Computed values

RbYBe2F8 (C2/m)
functional: r2SCAN
minimum beryllium–fluorine bond distance d_min: 1.48 Å
minimum yttrium–fluorine bond distance d_min: 2.17 Å
minimum rubidium–fluorine bond distance d_min: 2.88 Å

PtCu2Au (Pmmm, no. 47)
functional: r2SCAN
interband part of Im ε(ω) at a photon energy of 0.5 eV: 38
interband part of Im ε(ω) at a photon energy of 0.75 eV: 25
interband part of Im ε(ω) at a photon energy of 1 eV: 22
interband part of Im ε(ω) at a photon energy of 1.25 eV: 22
interband part of Im ε(ω) at a photon energy of 1.5 eV: 23
interband part of Im ε(ω) at a photon energy of 2 eV: 20

LaY15Sc4 (P4/mmm, no. 123)
functional: r2SCAN
number of electrons per f.u. not assigned to any atom: 0.55

Pt6In5B2 (P-62m, no. 189)
functional: r2SCAN
color coordinate L*: 76
colour parameter a*: -1
yellowness (b*): -3
chroma (C*ab): 3

BaSnSb2 (I4/mcm, no. 140)
functional: r²SCAN+rVV10
width of the hyperbolic frequency range: 0.00 eV
average interband ε₂ between 800 and 2500 nm: 4.2

SrAg2TeSe4 (Imma)
functional: r²SCAN+rVV10
interband part of Im ε(ω) at a photon energy of 0.5 eV: 22
interband part of Im ε(ω) at a photon energy of 0.75 eV: 15
interband part of Im ε(ω) at a photon energy of 1 eV: 26
interband part of Im ε(ω) at a photon energy of 1.25 eV: 25
interband part of Im ε(ω) at a photon energy of 1.5 eV: 33
interband part of Im ε(ω) at a photon energy of 2 eV: 21

Ag3SbO4 (P4122)
functional: r²SCAN + SOC
VB spin splitting: 15 meV
k-linear spin-splitting coefficient of the valence band: 0.13 eV Å
conduction-band spin splitting Δc: 0.00 meV

K3TaSe4 (Pnma, no. 62)
functional: r²SCAN+rVV10
44 component of the elastic stiffness tensor in Voigt notation: 7.3 GPa
55 component of the elastic stiffness tensor in Voigt notation: 8.3 GPa
66 component of the elastic stiffness tensor in Voigt notation: 8.9 GPa

Ti2WSi2 (P4/mbm, no. 127)
functional: r2SCAN
3d-projected local density of states at the Fermi level per eV per titanium atom: 0.44
5d-projected local density of states at the Fermi level per eV per tungsten atom: 0.44
3p-projected local density of states at the Fermi level per eV per silicon atom: 0.070

Ca4MnFe3Si10O30 (P1, no. 1)
functional: r²SCAN+U shifted to the HSE06 gap
principal refractive index at 589 nm (44° from b): 1.73
refractive index n at 40° from [100] (λ = 589 nm): 1.80
refractive index at 589 nm at 49° to the c axis: 1.81

Nb4SiC2S (P-6m2, no. 187)
functional: r2SCAN
plasma energy ħω_p: 4.55 eV
Fermi-surface rms average of vF: 5.12 ×10⁵ m/s
resistivity–mean free path product (ρλ): 13.2 ×10⁻¹⁶ Ω m²
min. plasma freq.: 4.25 eV
maximum Drude plasma frequency: 4.69 eV
ρλ product along the best axis: 12.8 ×10⁻¹⁶ Ω m²

CaGa2As2 (R-3m, no. 166)
functional: r²SCAN shifted to the HSE06 gap
refractive index at 589 nm (E ⊥ c): 4.00
c-axis refractive index at 589 nm: 4.09

HfZr3Pd4 (Pm, no. 6)
functional: r2SCAN
interband part of Im ε(ω) at a photon energy of 0.5 eV: 71
interband part of Im ε(ω) at a photon energy of 0.75 eV: 46
interband part of Im ε(ω) at a photon energy of 1 eV: 36
interband part of Im ε(ω) at a photon energy of 1.25 eV: 30
interband part of Im ε(ω) at a photon energy of 1.5 eV: 25
interband part of Im ε(ω) at a photon energy of 2 eV: 19

K2AuP (Cmcm, no. 63)
functional: r²SCAN+rVV10
bulk-to-shear modulus ratio: 2.11
longitudinal sound velocity: 3.11 km/s
S-wave velocity VS: 1.68 km/s
Debye sound velocity vD: 1.87 km/s
ΘD: 185 K
κL,min: 0.40 W/m-K

ZrTi3Mn2 (P4/mmm, no. 123)
functional: r2SCAN
wavelength of the reflectance dip: 450 nm
reflectance at the dip: 53 %

Sc2HfRh3Si3 (Amm2, no. 38)
functional: r2SCAN
heat of formation: -1.1 eV atom⁻¹

Rh3SiB (P21/m)
functional: r2SCAN
color coordinate L*: 74
colour parameter a*: 1
yellowness (b*): 2
chroma (C*ab): 3

Nb2InB (R-3m, no. 166)
functional: r2SCAN
interband part of Im ε(ω) at a photon energy of 0.5 eV: 56
interband part of Im ε(ω) at a photon energy of 0.75 eV: 45
interband part of Im ε(ω) at a photon energy of 1 eV: 32
interband part of Im ε(ω) at a photon energy of 1.25 eV: 27
interband part of Im ε(ω) at a photon energy of 1.5 eV: 25
interband part of Im ε(ω) at a photon energy of 2 eV: 20

C22H18CuEr2N2O18 (P-1)
functional: r²SCAN+rVV10
44 component of the elastic stiffness tensor in Voigt notation: 9.9 GPa
55 component of the elastic stiffness tensor in Voigt notation: 18.2 GPa
66 component of the elastic stiffness tensor in Voigt notation: 13.2 GPa
14 component of the elastic stiffness tensor in Voigt notation: -0.6 GPa
15 component of the elastic stiffness tensor in Voigt notation: 15.9 GPa
16 component of the elastic stiffness tensor in Voigt notation: 5.0 GPa

Mg5TeSe4 (I-4m2, no. 119)
functional: GW (G₀W₀@r²SCAN)
calculated bandgap energy: 3.7 eV

Y2Pt3GeSi4 (P-4m2, no. 115)
functional: r2SCAN
mean Bader effective charge QB of Y: 1.78 e
mean Bader effective charge QB of Pt: -2.10 e
mean Bader effective charge QB of Ge: -0.34 e
mean Bader effective charge QB of Si: 0.77 e

Ca3Si4 (P6_3/m, no. 176)
functional: r2SCAN
energy separation ΔE to the next valence band: 0.05 eV

LiCe2Ag3S6 (C2/m)
functional: r2SCAN
heat of formation: -1.2 eV atom⁻¹

MgZrCu (P-62m, no. 189)
functional: r2SCAN
spin wave (SW) bandwidth WSW: 144 meV